Formula & Symmetry & System & Theory & Result \\
\hline
L12 Fe$_3$Ni & - & on the lattice of Fe3Pt & LDA & mean NN distance 2.494 angstrom; mean distance d$_{avg}$ of the 12 nearest atoms from the Ni site 2.494 angstrom \\
manganese selenide (Mn$_2$Se$_3$) & R$\bar{3}$c, No. 167 & on the lattice of Mn2S3 & PBEsol & mean NN distance 2.278 angstrom; mean distance d$_{avg}$ of the 4 nearest atoms from the Se site 2.302 angstrom \\
tantalum titanium carbide (Ta$_2$TiC$_3$) & P$\bar{3}$m1, No. 164 & +3% uniaxial strain along [0001], other dimensions held & PBEsol & mean NN distance 2.216 angstrom; d$_{min}$(C–first shell) 2.207 angstrom; maximum distance from C to its first-shell neighbors 2.239 angstrom \\
Cu6FeGeS8 & F-43m & -2.4% biaxial strain in the (001) plane, other dimensions held & PBEsol & mean NN distance 2.191 angstrom; d$_{min}$(Fe–first shell) 2.140 angstrom; maximum distance from Fe to its first-shell neighbors 2.140 angstrom \\
BaNi2As2 & C2/m & +2.4% biaxial strain in the (001) plane, other dimensions held & PBEsol & mean NN distance 2.542 angstrom; d$_{min}$(Ba–first shell) 3.421 angstrom; maximum distance from Ba to its first-shell neighbors 4.211 angstrom \\
tantalum molybdenum ruthenium silicide (Ta$_2$MoRu$_3$Si$_3$) & Amm2, No. 38 & on the lattice of Zr2MoRu3Si3 & r2SCAN & mean NN distance 2.541 angstrom; mean distance d$_{avg}$ of the 11 nearest atoms from the Ta site 2.849 angstrom \\
strontium manganese oxide (SrMnO$_3$) & P6$_3$/mmc, No. 194 & on the lattice of BaMnO3 & PBE & mean NN distance 2.119 angstrom; mean distance d$_{avg}$ of the 12 nearest atoms from the Sr site 2.980 angstrom \\
BaPbO$_2$S & P4/mmm, No. 123 & on the lattice of BaSnO2S & PBE & mean NN distance 2.393 angstrom; mean distance d$_{avg}$ of the 4 nearest atoms from the Pb site 2.138 angstrom \\
Hg2Cd4Se5Te & P3m1 & on the lattice of Hg2Zn4Se5Te & r2SCAN & mean NN distance 2.547 angstrom; mean distance d$_{avg}$ of the 4 nearest atoms from the Cd site 2.546 angstrom \\
ordered Hf$_{0.25}$Ti$_{0.75}$O$_2$ & C222, No. 21 & +3% biaxial strain in the (100) plane, other dimensions held & PBEsol & mean NN distance 1.979 angstrom; d$_{min}$(O–first shell) 1.950 angstrom; maximum distance from O to its first-shell neighbors 2.119 angstrom \\
CuAu-ordered Ga$_{0.5}$Al$_{0.5}$N & - & +4.5% shear strain between [110] and [001] & PBEsol & mean NN distance 1.897 angstrom; d$_{min}$(N–first shell) 1.885 angstrom; maximum distance from N to its first-shell neighbors 1.960 angstrom \\
In$_2$V$_2$O$_3$S$_3$ & C2, No. 5 & +1.6% biaxial strain in the (001) plane, other dimensions held & PBE & mean NN distance 2.164 angstrom; d$_{min}$(O–first shell) 1.906 angstrom; maximum distance from O to its first-shell neighbors 2.159 angstrom \\
TaMoS4 & - & sheet, +4.5% biaxial strain in its plane & PBEsol & mean NN distance 2.446 angstrom; thickness between the outermost atoms 3.019 angstrom; d$_{min}$(S–first shell) 2.441 angstrom; maximum distance from S to its first-shell neighbors 2.488 angstrom \\
AgSn2 & Fm-3m & on the lattice of IrSn2 & PBEsol & mean NN distance 2.749 angstrom; mean distance d$_{avg}$ of the 8 nearest atoms from the Ag site 2.749 angstrom \\
Cu2GaAlO4 & P-3m1 & +2% biaxial strain in the (0001) plane, other dimensions held & PBEsol & mean NN distance 1.888 angstrom; d$_{min}$(Al–first shell) 1.956 angstrom; maximum distance from Al to its first-shell neighbors 1.956 angstrom \\
ordered Sr$_{0.5}$Ba$_{0.5}$ZrO$_3$ & P4/mmm, No. 123 & +6.75% shear strain between [001] and [100] & PBEsol & mean NN distance 2.229 angstrom; d$_{min}$(Sr–first shell) 2.756 angstrom; maximum distance from Sr to its first-shell neighbors 3.051 angstrom \\
iron nickel boride (FeNiB$_2$) & P2$_1$/m, No. 11 & +1.5% uniaxial strain along [100], other dimensions held & PBEsol & mean NN distance 1.950 angstrom; d$_{min}$(Fe–first shell) 2.079 angstrom; maximum distance from Fe to its first-shell neighbors 2.167 angstrom \\
ScAsSe2Te & R3m & on the lattice of ScSbSe2Te & PBE+D3(BJ) & mean NN distance 2.764 angstrom; mean distance d$_{avg}$ of the 6 nearest atoms from the As site 2.798 angstrom \\
KLaZrTiO$_6$ & I$\bar{4}$, No. 82 & +3% biaxial strain in the (001) plane, other dimensions held & r2SCAN & mean NN distance 2.143 angstrom; d$_{min}$(O–first shell) 1.976 angstrom; maximum distance from O to its first-shell neighbors 2.142 angstrom \\
hafnium titanium nitride (HfTiN) & Cmmm, No. 65 & -3% uniaxial strain along [010], other dimensions held & PBEsol & mean NN distance 2.099 angstrom; d$_{min}$(N–first shell) 2.086 angstrom; maximum distance from N to its first-shell neighbors 2.172 angstrom \\
ordered Sn$_{0.25}$Si$_{1.25}$Ge$_{0.5}$C & P3m1, No. 156 & +1.5% biaxial strain in the (10-10) plane, other dimensions held & PBE & mean NN distance 2.008 angstrom; d$_{min}$(C–first shell) 1.887 angstrom; maximum distance from C to its first-shell neighbors 2.080 angstrom \\
CaMg$_2$Bi$_2$ intermetallic & P$\bar{3}$m1, No. 164 & +1% uniaxial strain along [1-100], other dimensions held & PBEsol & mean NN distance 2.996 angstrom; d$_{min}$(Mg–first shell) 2.924 angstrom; maximum distance from Mg to its first-shell neighbors 2.976 angstrom \\
Ge$_2$SiN$_4$ & Cc, No. 9 & +1.5% biaxial strain in the (001) plane, other dimensions held & PBEsol & mean NN distance 1.795 angstrom; d$_{min}$(N–first shell) 1.760 angstrom; maximum distance from N to its first-shell neighbors 1.893 angstrom \\
PdAg$_2$ZnAl$_4$ intermetallic & Amm2, No. 38 & +1.6% biaxial strain in the (010) plane, other dimensions held & PBEsol & mean NN distance 2.662 angstrom; d$_{min}$(Ag–first shell) 2.810 angstrom; maximum distance from Ag to its first-shell neighbors 3.029 angstrom \\